First-principles data

Q: What does ωB97M-V/SMD//B3LYP-D4 give for the aqueous oxidation of the Si-As bond of SiH2(OH)-AsH2 (a cluster model of arsenic-doped silicon) by H2O2 with NH3 (multi-step oxidation pathway, 3 extra explicit waters, 1 mol L⁻¹ pre-associated etchant) (remark: this method missed its lab check)?
A: The maximum Gibbs energy rise from the reactants or any minimum to a later transition state at 25 °C is 57.7 kJ/mol and the common logarithm of the transition-state theory (TST) rate per bond per second with 1 molar pre-associated etchant at 25 °C is 2.7.

Q: What does LC-ωPBE-D3(BJ)/SMD//B3LYP-D4 give for the aqueous cleavage of the Si-N bond of the silicon oxynitride cluster model Si(OSiH3)2(NH2)-NHSiH3 by F⁻ with NH4⁺ (microsolvated by 3 additional H2O, c(preassociated etchant) = 1 mol/L, associative path) (remark: this method missed its lab check; ωB97M-V's Si-N barriers are far below those from measured etch rates)?
A: The maximum Gibbs energy rise from the reactants or any minimum to a later transition state at 25 °C is 46.4 kJ/mol and the common logarithm of the transition-state theory (TST) rate per bond per second with 1 molar pre-associated etchant at 25 °C is 4.7.

Task: estimate the ωB97M-V/SMD//B3LYP-D4 result for the aqueous oxidation of the Si-H bond of Si-H on the dimer of a nine-atom cage cut from Si(100) and capped with H (a cluster model of silicon) by H2O2 with NH3 (3 further explicit waters, etchant at 1 mol/L, its parts already together, multistep oxidation) (remark: this method missed its lab check; probably too high, as this functional overestimates saddles with a long O-O bond).
Answer: maximum Gibbs energy rise from the reactants or any minimum to a later transition state at 25 °C 117.3 kJ/mol and common logarithm of the transition-state theory (TST) rate per bond per second with 1 molar pre-associated etchant at 25 °C -7.8

Task: estimate the LC-ωPBE-D3(BJ)/SMD//B3LYP-D4 result for OH⁻-mediated Si–O bond scission in aqueous SiF3-OTi(OH)3 (a molecular model of titanium silicate) (with 3 extra explicit water molecules and 1 M etchant, via an associative route) (remark: this method missed its lab check; the metal has fewer neighbors than in many solids, so may react far more easily than its film; the metal may hold too few waters; forms with a further bridge, which can be much lower, were left out).
Answer: maximum Gibbs energy rise from the reactants or any minimum to a later transition state at 25 °C 55.6 kJ/mol and log10 k (Eyring, per bond, k in s⁻¹, 25 °C, 1 M etchant) 3.0

Q: What does ωB97M-V/SMD//B3LYP-D4 give for the aqueous cleavage of the Si-O bond of Si(SiH3)3-OH (a cluster model of silicon) by acid hydrolysis with H3O⁺ (with 3 extra explicit water molecules and 1 M etchant, via an associative route) (remark: this method missed its lab check; rough, as its top isn't a saddle; probably too high, as the hydronium must stay beside the bond)?
A: The maximum Gibbs energy rise from the reactants or any minimum to a later transition state at 25 °C is 70.3 kJ/mol, the log10 k (Eyring, per bond, k in s⁻¹, 25 °C, 1 M etchant) is 0.5 and the dilute-limit log k at 25 °C (k = second-order Eyring rate constant per bond in M⁻¹ s⁻¹) is 0.5.

Q: What does LC-ωPBE-D3(BJ)/SMD//B3LYP-D4 give for the aqueous cleavage of the Si-O bond of the silicon oxynitride cluster model Si(NH2)(OH)2-OSiH3 by HF with H3PO4 (microsolvated by 3 additional H2O, c(preassociated etchant) = 1 mol/L, associative path) (remark: this method missed its lab check; probably overstates the barrier, as another protonated group would leave first)?
A: The activation free energy at 25 °C (largest rise from the reactants or any earlier minimum, on or off the pathway) is 65.9 kJ/mol and the common logarithm of the transition-state theory (TST) rate per bond per second with 1 molar pre-associated etchant at 25 °C is 1.3.

Q: What does ωB97M-V/SMD//B3LYP-D4 give for the aqueous cleavage of the Si-O bond of SiF-O at a corner of the cube Si8O12, whose other corners bear H (a cluster model of SiO2) by F⁻ (with 3 extra explicit water molecules and 1 M etchant, via an associative route) (remark: this method missed its lab check)?
A: The maximum Gibbs energy rise from the reactants or any minimum to a later transition state at 25 °C is 66.0 kJ/mol, the log10 k (Eyring, per bond, k in s⁻¹, 25 °C, 1 M etchant) is 1.2 and the dilute-limit log k at 25 °C (k = second-order Eyring rate constant per bond in M⁻¹ s⁻¹) is 1.2.

Task: estimate the DLPNO-CCSD(T)/CBS//B3LYP-D4 plus ωB97M-V/SMD solvation result for the wet-etch reaction in which aqueous HF2⁻ breaks the Si-Si bond of silicon modeled as a Si(SiH3)(OH)2-SiH3 cluster (with 2 extra explicit water molecules and 1 M etchant, via an associative route) (remark: this method missed its lab check).
Answer: maximum Gibbs energy rise from the reactants or any minimum to a later transition state at 25 °C 59.4 kJ/mol and log10 k (Eyring, per bond, k in s⁻¹, 25 °C, 1 M etchant) 2.4

Q: What does LC-ωPBE-D3(BJ)/SMD//B3LYP-D4 give for the NH4⁺-assisted wet-etch step in which water cleaves the Si-O bond of Si(OSiH3)3-OH, a cluster representing SiO2 (with 3 extra explicit water molecules and 1 M etchant, via an associative route) (remark: this method missed its lab check)?
A: The maximum Gibbs energy rise from the reactants or any minimum to a later transition state at 25 °C is 88.4 kJ/mol and the log10 k (Eyring, per bond, k in s⁻¹, 25 °C, 1 M etchant) is -2.7.

Task: estimate the LC-ωPBE-D3(BJ)/SMD//B3LYP-D4 result for the aqueous cleavage of the W-O bond of WO2(OH)-OWO2OH (a cluster model of WO3) by HO2⁻ (keeping its O-O bond) (3 further explicit waters, etchant at 1 mol/L, an alternative to the lowest path found, a path on which the metal first binds the new group) (remark: this method missed its lab check; the metal has fewer neighbors than in many solids, so may react far more easily than its film; the metal may hold too few waters; ωB97M-V's barriers on metals are below measured ones; forms with a further bridge, which can be much lower, were left out).
Answer: maximum Gibbs energy rise from the reactants or any minimum to a later transition state at 25 °C 52.3 kJ/mol

Task: estimate the r2SCAN-D4/SMD//B3LYP-D4 result for the aqueous cleavage of the Si-Si bond of SiH3-SiH3 (a cluster model of silicon) by HF2⁻ (no further explicit waters, etchant at 1 mol/L, associative path) (remark: this method missed its lab check; B3LYP-D4 and ωB97M-V disagree, so the saddle may be misplaced; with so few waters the barrier may be far off).
Answer: maximum Gibbs energy rise from the reactants or any minimum to a later transition state at 25 °C 72.3 kJ/mol and log10 k (Eyring, per bond, k in s⁻¹, 25 °C, 1 M etchant) 0.1

Q: What does ωB97M-V/SMD//B3LYP-D4 give for the breaking of the Si-N bond in a cluster model of SiCN, Si(CH3)(NH2)2-NHSiH3, on reaction with H2PO4⁻ in the aqueous phase (with 3 extra explicit water molecules and 1 M etchant, via an associative route) (remark: this method missed its lab check; probably overstates the barrier, as another protonated group would leave first; ωB97M-V's Si-N barriers are far below those from measured etch rates)?
A: The activation free energy at 25 °C (largest rise from the reactants or any earlier minimum, on or off the pathway) is 38.9 kJ/mol and the log10 k (Eyring, per bond, k in s⁻¹, 25 °C, 1 M etchant) is 6.0.

Task: estimate the LC-ωPBE-D3(BJ)/SMD//B3LYP-D4 result for the Hf-O bond-breaking step in the wet etch of Hf(OSiH3)2(OH)-OSiH3 (cluster model of Hf silicate) by aqueous H2O2 (O-O bond retained) (3 additional explicit water molecules, 1 M etchant, alternative to the lowest pathway found, incoming group binds to the metal first) (remark: this method missed its lab check; the metal has fewer neighbors than in many solids, so may react far more easily than its film; the metal may hold too few waters; ωB97M-V's barriers on metals are below measured ones; forms with a further bridge, which can be much lower, were left out).
Answer: maximum Gibbs energy rise from the reactants or any minimum to a later transition state at 25 °C 55.9 kJ/mol

Q: What does r2SCAN-D4/SMD//B3LYP-D4 give for the oxidation of the Ge–Sn bond in the GeSn cluster model GeF3-SnH3 by H2O2 in aqueous solution (1 M etchant, 3 extra explicit solvent waters, competing path to the lowest found, oxidation in multiple steps) (remark: this method missed its lab check; rough, as a constrained structure stands in for a saddle)?
A: The maximum Gibbs energy rise from the reactants or any minimum to a later transition state at 25 °C is 43.4 kJ/mol.

Task: estimate the r2SCAN-D4/SMD//B3LYP-D4 result for the cleavage of the Si–Ge bond by HF in water for the SiH2(GeH3)-GeH3 cluster model of SiGe (with 6 extra explicit water molecules and 1 M etchant, via an associative route) (remark: this method missed its lab check; rough, as its top isn't a saddle; ωB97M-V's barriers for Ge and SiGe are far above those from measured etch rates).
Answer: maximum Gibbs energy rise from the reactants or any minimum to a later transition state at 25 °C 90.8 kJ/mol and log10 k (Eyring, per bond, k in s⁻¹, 25 °C, 1 M etchant) -3.1

Q: What does PBE0-D3(BJ)/SMD//B3LYP-D4 give for the aqueous cleavage of the Si-H bond of SiH(NH2)2-H (a cluster model of hydrogen-rich nitride or polysilazane) by water (in pure water, 3 extra waters treated explicitly, associative pathway other than the most favorable one found) (remark: this method missed its lab check)?
A: The maximum Gibbs energy rise from the reactants or any minimum to a later transition state at 25 °C is 77.0 kJ/mol.

Q: What does ωB97M-V/C-PCM//B3LYP-D4 give for the cleavage of the Ga–N bond by aqueous F⁻ in the GaF2(H2O)-NHGa(OH)2(H2O) cluster model of GaN (extra explicit waters: 3, etchant: 1 M, path: new group binds to the metal first) (remark: this method missed its lab check; the metal has fewer neighbors than in many solids, so may react far more easily than its film; the metal may hold too few waters; ωB97M-V's barriers on metals are below measured ones; forms with a further bridge, which can be much lower, were left out)?
A: The maximum Gibbs energy rise from the reactants or any minimum to a later transition state at 25 °C is 59.3 kJ/mol and the log10 k (Eyring, per bond, k in s⁻¹, 25 °C, 1 M etchant) is 2.4.

Q: What does r2SCAN-D4/SMD//B3LYP-D4 give for the aqueous cleavage of the Sn-O bond of Sn(OH)3-OSn(OH)3 (a cluster model of SnO2) by F⁻ (no further explicit waters, etchant at 1 mol/L, an alternative to the lowest path found, a path on which the metal first binds the new group) (remark: this method missed its lab check; the metal has fewer neighbors than in many solids, so may react far more easily than its film; the metal may hold too few waters; with so few waters the barrier may be far off; ωB97M-V's barriers on metals are below measured ones; forms with a further bridge, which can be much lower, were left out)?
A: The maximum Gibbs energy rise from the reactants or any minimum to a later transition state at 25 °C is 103.1 kJ/mol.

Q: What does LC-ωPBE-D3(BJ)/SMD//B3LYP-D4 give for the cleavage of the Zr–O bond by HF in water for the Zr(OH)3-OZr(OH)3 cluster model of ZrO2 (1 more explicit water molecule(s), etchant 1 M, mechanism in which the metal first takes up the new group) (remark: this method missed its lab check; rough, as its top isn't a saddle; the metal has fewer neighbors than in many solids, so may react far more easily than its film; the metal may hold too few waters; ωB97M-V's barriers on metals are below measured ones; forms with a further bridge, which can be much lower, were left out)?
A: The maximum Gibbs energy rise from the reactants or any minimum to a later transition state at 25 °C is 52.0 kJ/mol and the log10 k (Eyring, per bond, k in s⁻¹, 25 °C, 1 M etchant) is 3.7.

Q: What does LC-ωPBE-D3(BJ)/SMD//B3LYP-D4 give for the aqueous oxidation of the Si-Ge bond of SiH2-Ge on an edge of a ten-atom cage cut from silicon and capped with H, as on a (100) face, with Si elsewhere (a cluster model of SiGe) by peracetic acid (one-step oxidation pathway at c_etchant = 1 M, model with 3 additional explicit H₂O) (remark: this method missed its lab check; a structure keeps a stray imaginary mode; ωB97M-V's barriers for Ge and SiGe are far above those from measured etch rates)?
A: The maximum Gibbs energy rise from the reactants or any minimum to a later transition state at 25 °C is 137.6 kJ/mol and the log10 k (Eyring, per bond, k in s⁻¹, 25 °C, 1 M etchant) is -11.3.

Q: What does LC-ωPBE-D3(BJ)/SMD//B3LYP-D4 give for the reaction in water in which HF and H3O⁺ jointly split the Ti–N bond of a TiF3-NHTi(OH)3 cluster mimicking an oxidized titanium nitride surface (3 additional explicit water molecules, 1 M preassociated etchant, incoming ligand binds to the metal first) (remark: this method missed its lab check; the metal has fewer neighbors than in many solids, so may react far more easily than its film; the metal may hold too few waters; ωB97M-V's barriers on metals are below measured ones; forms with a further bridge, which can be much lower, were left out)?
A: The maximum Gibbs energy rise from the reactants or any minimum to a later transition state at 25 °C is 49.7 kJ/mol and the common logarithm of the transition-state theory (TST) rate per bond per second with 1 molar pre-associated etchant at 25 °C is 4.1.

Q: What does r2SCAN-D4/SMD//B3LYP-D4 give for the reaction of H3O⁺(aq) with the GeO2 model cluster Ge(OH)3-OGe(OH)3 that hydrolyzes the Ge–O bond (with 2 extra explicit water molecules and 1 M etchant, via an associative route) (remark: this method missed its lab check; probably too high, as the hydronium must stay beside the bond)?
A: The maximum Gibbs energy rise from the reactants or any minimum to a later transition state at 25 °C is 38.5 kJ/mol and the log10 k (Eyring, per bond, k in s⁻¹, 25 °C, 1 M etchant) is 6.0.

Task: estimate the PBE0-D3(BJ)/SMD//B3LYP-D4 result for the aqueous oxidation of the Si-P bond of Si(OH)3-PH2 (a cluster model of phosphorus-doped silicon) by HO2⁻ (3 more waters included explicitly, 1 mol dm⁻³ etchant, oxidation proceeds stepwise) (remark: this method missed its lab check).
Answer: maximum Gibbs energy rise from the reactants or any minimum to a later transition state at 25 °C 49.5 kJ/mol and log10 k (Eyring, per bond, k in s⁻¹, 25 °C, 1 M etchant) 4.1

Task: estimate the r2SCAN-D4/SMD//B3LYP-D4 result for the aqueous oxidation of the Ge-Ge bond of GeH(GeH3)(OH)-GeH3 (a cluster model of germanium) by H2O2 with HF (3 further explicit waters, etchant at 1 mol/L, its parts already together, multistep oxidation) (remark: this method missed its lab check; ωB97M-V's barriers for Ge and SiGe are far above those from measured etch rates).
Answer: maximum Gibbs energy rise from the reactants or any minimum to a later transition state at 25 °C 92.9 kJ/mol and common logarithm of the transition-state theory (TST) rate per bond per second with 1 molar pre-associated etchant at 25 °C -3.5